First-principles data

DFT (PBE) predicts that the (010) face of monoclinic Sn2Ge2C (Cm) (3.9 Å thin film) has an electron affinity χ of 3.93 eV.
MACE-MPA-0 (machine-learned potential) predicts that rhombohedral ordered PbZr0.5Hf0.5O3 (R3m) has an E_f of -2.66 eV/atom.
MACE-MPA-0 (machine-learned potential) predicts that triclinic La8O4Se3S5 (P1) has a compression modulus of 70 GPa.
PET-OMat-S+D3(BJ) (machine-learned potential) predicts that orthorhombic BeCdHg2Zn4Se4Te4 (Fmm2) has an E_f of -0.38 eV/atom.
RPBE predicts that fluorine at the oxygen position (site 3 of 6) in monoclinic Pb3ZrTi2O9 (Cm) (1 in every 18 substituted) has a calculated largest eigenvalue gap in the neighborhood of the Fermi level of 2.321 eV and a calculated HOMO-LUMO gap of 0.000 eV.
r2SCAN meta-GGA predicts that the (0001) surface of alpha-quartz GeO2 (P3221) (11.4 Å film) has a γ_surf of 0.71 J m-2.
DFT-LDA gives the (100) face of orthorhombic LaScAl2O6 (Imm2) (10.7 Å thin film) (remark: doubtful: the cells may differ in a second way, such as a distortion that only some of them made, so their differences needn't come from the stated change) an ionization potential (IP) of 5.89 eV.
DFT (PBE) predicts that the (010) face of orthorhombic TiCuAl4 (Amm2) (5.9 Å thin film) has a mean NN distance of 2.675 Å, a distance between the top and bottom atomic planes of the slab of 4.227 Å and a shortest interatomic distance d_min of 2.556 Å.
DFT (PBEsol) gives cubic CsRbGeF6 (F-43m) an average electron effective mass of 0.68 m_0.
DFT-LDA predicts that the (100) surface of TiSi (Cmmm) (9.1 Å film) (remark: doubtful: it includes the strain energy of another functional's geometry) has a γ_surf of 2.04 J m-2.
DFT (PBEsol) predicts that Co substituting for Fe in BaFe2Al9 (P6/mmm) (1 in 4) has an energy of substitution of -0.61 eV.
DFT (PBE) gives the (0001) face of beta-silicon nitride (P63/m) (4.4 Å thin film) an electron affinity χ of 4.62 eV. In the lab, Si3N4 (amorphous) shows an electron affinity of 2.1 eV.
PW91 predicts that rhombohedral ordered PdTe0.75S1.25 (R3) has an electronic DOS in a window of about ±0.4 eV centered on the Fermi energy of 0.532 states/eV per atom.
HSE06+D3(BJ) gives the (010) surface of Mg4Se3Te (Cm) (4.3 Å film) a calculated electronic band gap of 3.85 eV.
PET-OMAD-S (machine-learned potential) gives rhombohedral ordered KBa1.5SrCa0.5 (R3m) a Voigt–Reuss–Hill shear modulus of 3.74 GPa, a VRH Young's modulus of 9.70 GPa, a C11 of 14.79 GPa, a C12 of 5.82 GPa, a C13 of 3.66 GPa and a C33 of 16.44 GPa.
DFT (PBEsol) predicts that a neutral interstitial copper atom in α-gallium fluoride (F-rich limit, 32-atom supercell) (remark: doubtful: it includes the strain energy of another functional's geometry) has a defect formation energy of 3.13 eV.
r2SCAN meta-GGA predicts that a neutral Li interstitial in WMoS4 (R3m) (24-atom cell, from the pure elements) (remark: doubtful: it includes the strain energy of another functional's geometry) has a defect formation energy of -0.29 eV.
DFT-LDA predicts that GeSiO4 (P21) has a calculated smallest direct gap of 3.699 eV.
DFT (PBEsol) predicts that Ti substituting for Sc in La2ScAlO6 (R-3) (1 in 4) has a total spin moment m_s of the cell of 1 Bohr magnetons and a highest spin moment of any atom of 0.690 Bohr magnetons.
r2SCAN meta-GGA gives a sheet of GaSe an electron affinity χ of 3.59 eV.
DFT (PBEsol) gives rhombohedral TiRh (R-3m) an E_f of -0.48 eV/atom. In experiments on TiRh (phase not stated), the formation enthalpy is -143 kJ/mol (calorimetry at 1400 K, high-temperature mixing calorimetry).
r2SCAN meta-GGA gives cubic ordered Sn0.75Si0.25C (P-43m) an average electron effective mass of 0.59 m_0.
rev-vdW-DF2 gives a neutral selenium-on-germanium antisite in rhombohedral germanium selenide (Ge-rich limit, 32-atom supercell) a defect formation energy of 1.89 eV.
HSE06 hybrid DFT gives the (100) surface of PbSn4Se5 (I4/mmm) (8.6 Å film) a calculated electronic band gap of 1.30 eV.
r2SCAN+D3(BJ) predicts that monoclinic Na3Li3CdBr8 (C2/m) has a mean electronic dielectric constant ε_∞ of 3.088.
DFT-LDA predicts that the (010) face of orthorhombic TaTiSi2 (Cmmm) (11.1 Å thin film) has a γ_surf of 1.60 J m-2.
PET-MAD-S 1.6 (machine-learned potential) gives the (001) face of alpha-cristobalite silica (5.1 Å thin film) a γ_surf of 2.22 J m-2. Experiment gives SiO2 (amorphous) a mean surface energy of 0.259 J/m² (296 K, surface enthalpy, dried precipitated silica gel, heat of solution calorimetry).
DFT (PBE) gives molybdenum at the titanium position (next to 6 N) in trigonal Ti3CN2 (P-3m1) (8.33% Mo doping) a unit-cell parameter a of 3.031 Å, a length of lattice vector c of 7.410 Å, an average distance from the dopant site to its 6 nearest neighbors of 2.174 Å and a change in cell volume per atom of 0.351 %.
DFT (PBE) predicts that a (110) film of LaC2 (about 14 Å thick) has a calculated electronic band gap of 0.00 eV.
r2SCAN+D3(BJ) gives a two-dimensional (2D) nanosheet of trigonal ordered GaSe0.5S0.5 (P-3m1) (3 layers thick) (remark: doubtful) an electron affinity χ of 3.96 eV.
HSE06@PBE predicts that the (100) face of tetragonal RbTlO (P4/nmm) (5.1 Å thin film) has a calculated smallest direct gap of 2.403 eV.
PBE+D3(BJ) predicts that a sheet of Fe2PBr (P4mm) (1 layer) has an E_f of 0.04 eV/atom.